First-principles data

α-cristobalite SiO2(101) with 2.4 OSiMe3 and 2.4 OH per nm², surface Si atom (bonded to O and 2 C, and to O of the adsorbate; 1.2 Å below the adsorbate-free surface's top heavy atom) beside reacted COS (turned into C2H3OS (with CH3 from the slab, on Si)), coverage 0.61 per nm² by HSE06 ΔSCF on r2SCAN+rVV10 geometries (remark: its lab check passed, but had no case like this; one of several forms of this termination; other products may be lower) -> Si 2p3/2 core ionization energy (relative to the vacuum level of the surface with no adsorbate, calibrated using one experimental peak) 106.81 eV, Si 2p3/2 BE shift from the substrate signal -1.05 eV
Mo (Im-3m), Ni-O pair (Ni on Mo's site and interstitial O), 108-site supercell, 2.76 Å apart, sharing no host neighbours, O beside 5 Mo by PBEsol on rescaled r2SCAN geometries (remark: not checked against measurements; the interaction reaches far, so further shells and periodic images may matter) -> binding energy Eb (positive values indicate an attractive interaction) 0.496 eV
(101) surface of Pbcn HfO₂, with water at a chemical potential of -1.5 eV from a free molecule's energy at 0 K, lowest termination found by r2SCAN+rVV10 (remark: not checked against measurements) -> water uptake per unit area 4.9 H2O per nm²
the reaction HCOOH* → HCOO* + H* on Ru(0001) precovered with 1.3 dmbd per nm², 1.59 nm² cell, dmbd: 2,3-dimethylbutadiene by harmonic transition-state theory on optB88-vdW//rev-vdW-DF2 (remark: the same calculation in rev-vdW-DF2 missed its lab check on clean surfaces' barriers) -> base-10 logarithm of the forward reaction rate constant in s⁻¹ at 200 °C 13.0, base-10 logarithm of the forward reaction rate constant in s⁻¹ at 300 °C 13.1, base-10 logarithm of the forward reaction rate constant in s⁻¹ at 400 °C 13.1, 300 °C reverse rate constant per site at unit coverages, log10(k/s⁻¹) 2.9
AlN, B–Si defect pair (B_Al–Si_Al), charge 0, spin 1/2, about C1 symmetry, nucleus: Al with 4 N at 1.89 to 1.92 Å, 3.11 Å from the atom with the most spin by PBEsol on HSE06 geometries -> ²⁷Al nuclear quadrupole coupling constant (NQCC) 1.95 MHz, spin density integrated over the atom's Voronoi cell 0.015 electrons